DFT results

Task: estimate the r2SCAN-D4//ωB97X-D3(BJ) result for the gas-phase oxidative addition Ru(dmbd)(CO)2 + SiH4 → RuH(SiH3)(dmbd)(CO)2 (dmbd: 2,3-dimethylbutadiene) (remark: the same calculation in ωB97M-V missed its lab check on transition metals' reaction enthalpies; the bond is only partly broken in the product).
Answer: reaction enthalpy at 298 K -106.3 kJ/mol

Task: estimate the optB88-vdW//PBE0-D3(BJ) result for the gas-phase reaction Al(CH3CH(CH2)CH3)2(CH2CHCH2) → Al(CH3CH(CH2)CH3)(CH2CHCH2) + CH3CH(CH2)CH3 (remark: not checked against measurements).
Answer: reaction enthalpy at 298 K 292.7 kJ/mol

Q: What does PW6B95-D3(BJ)//ωB97X-D3(BJ) give for the gas-phase ligand-exchange reaction Zn(CH₃)₂ + SiH₂Cl₂ → Zn(CH₃)Cl + SiH₂ClCH₃ (remark: not checked against measurements)?
A: The reaction enthalpy at 298 K is -71.2 kJ/mol.

Task: estimate the r2SCAN-D4//PBE0-D3(BJ) result for the gas-phase reaction Zr(MeCp)Et3 → Zr(MeCp)HEt2 + C2H4 (remark: not checked against measurements).
Answer: reaction enthalpy at 298 K 103.9 kJ/mol

Q: What does ωB97M(2)//PBE0-D3(BJ) give for the gas-phase reaction Hf(OMe)4 + NH3 → Hf(NH2)(OMe)3 + MeOH (remark: not checked against measurements)?
A: The reaction enthalpy at 298 K is 73.3 kJ/mol.

Task: estimate the PBE0-D3(BJ) result for the gas-phase reaction Hf(NEt2)4 + NH3 → Hf(NH2)(NEt2)3 + HNEt2 (remark: not checked against measurements).
Answer: reaction enthalpy at 298 K 3.2 kJ/mol and reaction entropy at 298 K and 1 bar 42 J/(mol K)

Q: What does CCSD(T)//ωB97X-D3(BJ) give for the gas-phase proton-transfer reaction TaCl₅ + HI → TaCl₄I + HCl (remark: the same calculation in ωB97M-V missed its lab check on transition metals' reaction enthalpies)?
A: The reaction enthalpy at 298 K is 8.1 kJ/mol.

Q: What does r2SCAN-D4//PBE0-D3(BJ) give for the gas-phase reaction SiH3(SMe) → SiH2 + MeSH (remark: not checked against measurements)?
A: The reaction enthalpy at 298 K is 298.8 kJ/mol.

Q: What does r2SCAN-D4//ωB97X-D3(BJ) give for the gas-phase oxidative addition Pt(PF3)3 + SiH4 → PtH(SiH3)(PF3)3 (remark: the same calculation in ωB97M-V missed its lab check on transition metals' reaction enthalpies)?
A: The reaction enthalpy at 298 K is -53.8 kJ/mol.

Q: What does CCSD(T)//PBE0-D3(BJ) give for the gas-phase reaction GeH3(vinyl) → GeH2 + C2H4 (remark: not checked against measurements)?
A: The reaction enthalpy at 298 K is 137.2 kJ/mol.

Q: What does ωB97M(2)//PBE0-D3(BJ) give for the gas-phase reaction Hf(CH3O)(MeCp)2(CH3) → Hf(HCHO)(MeCp)2 + CH4 (remark: not checked against measurements)?
A: The reaction enthalpy at 298 K is 98.9 kJ/mol.

Q: What does rev-vdW-DF2//PBE0-D3(BJ) give for the gas-phase reaction NbH3Cp2 → NbHCp2 + H2 (remark: not checked against measurements)?
A: The reaction enthalpy at 298 K is 101.7 kJ/mol.

Task: estimate the CCSD(T)//PBE0-D3(BJ) result for the gas-phase reaction PH3 → PH2 + H.
Answer: reaction enthalpy at 298 K 342.1 kJ/mol

Q: What does ωB97M-V//ωB97X-D3(BJ) give for the gas-phase ligand exchange MoF6 + AlCl3 → MoClF5 + AlCl2F (remark: not checked against measurements)?
A: The reaction enthalpy at 298 K is 10.6 kJ/mol, the Gibbs energy of reaction at 100 °C and 1 bar is 2.2 kJ/mol, the Gibbs energy of reaction at 200 °C and 1 bar is -0.1 kJ/mol, the Gibbs energy of reaction at 300 °C and 1 bar is -2.4 kJ/mol and the Gibbs energy of reaction at 400 °C and 1 bar is -4.6 kJ/mol.

Q: What does CCSD(T)//ωB97X-D3(BJ) give for the gas-phase ligand exchange Al(CH3CH(CH3)O)(CH3)2 + BH3 → AlH(CH3)2 + BH2OCH(CH3)2 (remark: not checked against measurements)?
A: The reaction enthalpy at 298 K is -11.4 kJ/mol.

Task: estimate the PBE0-D3(BJ)//ωB97X-D3(BJ) result for the oxidative addition RhCl(CO)(g) + CH₃CH₂I(g) → Rh(C₂H₅)ClI(CO)(g) (remark: the same calculation in ωB97M-V missed its lab check on transition metals' reaction enthalpies).
Answer: reaction enthalpy at 298 K -163.2 kJ/mol

Task: estimate the ωB97M(2)//PBE0-D3(BJ) result for the gas-phase reaction AlH2Me → AlH + CH4 (remark: not checked against measurements).
Answer: reaction enthalpy at 298 K 107.8 kJ/mol

Q: What does ωB97M(2)//PBE0-D3(BJ) give for the gas-phase reaction WOCl4 → WOCl3 + Cl?
A: The reaction enthalpy at 298 K is 284.7 kJ/mol.

Q: What does ωB97M(2)//PBE0-D3(BJ) give for the gas-phase reaction Al(NiPr2)3 → AlH(NiPr2)2 + iPrN=CMe2 (remark: not checked against measurements)?
A: The reaction enthalpy at 298 K is 125.4 kJ/mol.

Q: What does ωB97M-V//ωB97X-D3(BJ) give for the gas-phase ligand-exchange reaction WF₆ + Al(CH₃)₃ → W(CH₃)F₅ + Al(CH₃)₂F (remark: not checked against measurements)?
A: The reaction enthalpy at 298 K is -29.6 kJ/mol, the Gibbs energy of reaction at 100 °C and 1 bar is -42.1 kJ/mol, the Gibbs energy of reaction at 200 °C and 1 bar is -45.4 kJ/mol, the Gibbs energy of reaction at 300 °C and 1 bar is -48.6 kJ/mol and the Gibbs energy of reaction at 400 °C and 1 bar is -51.9 kJ/mol.

Q: What does PW6B95-D3(BJ)//ωB97X-D3(BJ) give for the gas-phase conversion of MoOCl₃ to MoO(SiH₃)Cl₂ via silylation by Si₂H₆ with release of SiH₃Cl (remark: not checked against measurements)?
A: The reaction enthalpy at 298 K is -26.5 kJ/mol.

Q: What does PW6B95-D3(BJ)//ωB97X-D3(BJ) give for the gas-phase ligand exchange MoOCl3 + SiH(CH3)3 → MoH(O)Cl2 + SiCl(CH3)3 (remark: not checked against measurements)?
A: The reaction enthalpy at 298 K is -22.3 kJ/mol.

Task: estimate the r2SCAN-D4//ωB97X-D3(BJ) result for the gas-phase ligand-exchange reaction Rh(CH₂CHCH₂)₃ + BCl₃ → Rh(CH₂CHCH₂)₂Cl + BCl₂CH₂CHCH₂ (remark: not checked against measurements).
Answer: reaction enthalpy at 298 K 19.5 kJ/mol

Task: estimate the r2SCAN-D4//ωB97X-D3(BJ) result for the gas-phase addition CrO2Cl2 + H2O → CrO(OH)2Cl2 (remark: not checked against measurements).
Answer: reaction enthalpy at 298 K 61.2 kJ/mol